Computed values

formula, space group, system, method, remark, result
Te_Se defect in a free-standing GaSe monolayer, -, -, dielectric-dependent range-separated hybrid r2SCAN, the defect holds the carrier little better than the perfect sheet does; such values missed their lab check, transition level above valence band (+1/0) 0.17 eV; transition level below conduction band (+1/0) 3.57 eV; transition level relative to the vacuum level (+1/0) -6.62 eV; transition level above valence band (0/-1) 3.81 eV; transition level below conduction band (0/-1) -0.07 eV; transition level relative to the vacuum level (0/-1) -2.99 eV
ordered Ga0.125Al0.875N, #8, "carbon substituting for aluminum (CAl), chemically ordered alloy, 4b site, 4 N neighbors, mean bond length 1.89 Å", G0W0@r2SCAN + r2SCAN relaxation energies, the host's gap may be too narrow; not converged with the cell's size; not checked against measurements, transition level above valence band (0/-1) 4.39 eV
alpha-quartz SiO2, #154, "arsenic substituting for silicon (AsSi), net spin moment: 0 μB for charge +1, 1 μB for charge 0", hybrid DFT (HSE06), one charge is never the lowest (negative U), transition level above valence band (+1/0) 4.47 eV; transition level below conduction band (+1/0) 3.36 eV
wurtzite ZnO, P63mc, interstitial Pd, DD-RSH-CAM, a lower state may be missing; less sure for a partly filled d or f shell; the host's gap may be too wide; this method missed its lab check, transition level above valence band (+3/+2) 0.57 eV; transition level below conduction band (+3/+2) 3.37 eV; transition level above valence band (+2/+1) 2.01 eV; transition level below conduction band (+2/+1) 1.94 eV; transition level above valence band (+1/0) 2.95 eV; transition level below conduction band (+1/0) 1.00 eV
sinoite (Si2N2O), -, "oxygen-site vacancy (VO), net spin moment: 0 μB for charge +2, 1 μB for charge +1", HISS, one charge is never the lowest (negative U); this method missed its lab check, transition level above valence band (+2/+1) 2.29 eV; transition level below conduction band (+2/+1) 5.14 eV
monoclinic As2Se3, #14, tungsten in an interstitial position (W_i), r2SCAN+rVV10 with HSE06 band edges, "a lower state may be missing; spin-orbit coupling matters here, and is left out; less sure for a partly filled d or f shell; a charge may not be stable", transition level above valence band (+3/+2) 0.17 eV; transition level below conduction band (+3/+2) 1.83 eV
ordered Hf0.5Zr0.5O2, #65, iron substituting for hafnium (FeHf), r2SCAN with HSE06 band edges, less sure for a partly filled d or f shell; a charge may not be stable; the host's gap may be too narrow; this method missed its lab check, transition level above valence band (+1/0) 1.06 eV; transition level below conduction band (+1/0) 4.23 eV; transition level above valence band (0/-1) 1.20 eV; transition level below conduction band (0/-1) 4.10 eV
Ta on Zr's site beside an adatom of H in free-standing monolayer 1T-ZrS2, -, -, r2SCAN+rVV10 + spin-orbit coupling, such values missed their lab check, transition level above valence band (+2/+1) 0.84 eV; transition level below conduction band (+2/+1) 0.65 eV; transition level relative to the vacuum level (+2/+1) -5.92 eV; transition level above valence band (+1/0) 1.13 eV; transition level below conduction band (+1/0) 0.37 eV; transition level relative to the vacuum level (+1/0) -5.63 eV
h-BN, -, manganese in an interstitial position (Mn_i), r2SCAN+rVV10 with HSE06 band edges, a lower state may be missing; less sure for a partly filled d or f shell; an unsure finite-size correction; the host's gap may be too narrow, transition level above valence band (+2/+1) 1.80 eV; transition level below conduction band (+2/+1) 3.71 eV
zinc-blende Ge0.5Si0.5, -, gold substituting for germanium (AuGe), hybrid DFT (HSE06), "spin-orbit coupling matters here, and is left out; less sure for a partly filled d or f shell", transition level above valence band (+1/0) 0.16 eV; transition level below conduction band (+1/0) 0.93 eV; transition level above valence band (0/-1) 0.48 eV; transition level below conduction band (0/-1) 0.61 eV
3C-SiC, F-43m, Mo on C's site, hybrid DFT (HSE06), less sure for a partly filled d or f shell, transition level above valence band (+2/+1) 1.18 eV; transition level below conduction band (+2/+1) 1.05 eV; transition level above valence band (+1/0) 1.80 eV; transition level below conduction band (+1/0) 0.43 eV
ordered In0.75Al0.25As, #215, "phosphorus in an interstitial position (P_i), atomically ordered alloy", hybrid DFT (HSE06), "a lower state may be missing; spin-orbit coupling matters here, and is left out; this method missed its lab check", transition level above valence band (+1/0) 0.84 eV; transition level below conduction band (+1/0) 0.20 eV
vanadium on W's site in free-standing monolayer WSe2 (2H) under 2% biaxial compression, -, -, r2SCAN+rVV10, such values missed their lab check, transition level above valence band (0/-1) 0.50 eV; transition level below conduction band (0/-1) 1.26 eV; transition level relative to the vacuum level (0/-1) -4.76 eV
ordered Sc0.125Al0.875N, #8, "sodium substituting for aluminum (NaAl), chemically ordered alloy, 2a site, 4 N neighbors, mean bond length 1.91 Å", DD-RSH-CAM, a lower state may be missing; a charge may not be stable, transition level above valence band (-1/-2) 2.39 eV; transition level below conduction band (-1/-2) 3.62 eV
O on Te's site in free-standing monolayer GaTe, -, -, rev-vdW-DF2, depends on the cell's size; such values missed their lab check, transition level above valence band (0/-1) 1.58 eV; transition level below conduction band (0/-1) -0.13 eV; transition level relative to the vacuum level (0/-1) -3.92 eV
polar orthorhombic ZrO2, -, phosphorus substituting for zirconium (PZr), DD-RSH-CAM, this method missed its lab check, transition level above valence band (+1/-1) 4.26 eV; transition level below conduction band (+1/-1) 2.21 eV